First-principles data

[PBE] Fe3Co3Ga2C [P4mm], at 3 GPa: net moment = 0.81 μB/atom
[PET-OMat-S (machine-learned potential)] CoPd [P3m1, no. 156], -2.4% strain applied along the [0001] axis: energy relative to the unstrained cell = 5.945 meV/atom, uniaxial stress, positive in tension = -5.958 GPa